Simulation summary

compound  symmetry  method  remark  elastic constant (C11) [GPa]  elastic constant (C12) [GPa]  elastic constant (C13) [GPa]  elastic constant (C22) [GPa]  elastic constant (C23) [GPa]  elastic constant (C33) [GPa]
As1 Ba2 Bi2 Sn2  C2/m, monoclinic  r2SCAN+rVV10  elastically unstable  63.4  10.9  29.3  62.2  26.6  40.3